Computed values

Nb2WMo2S10 (Cm), sheet, 1 layer
functional: vdW-DF2
electronic density of states near the Fermi level (within about 0.2 eV): 0.372 states/eV per atom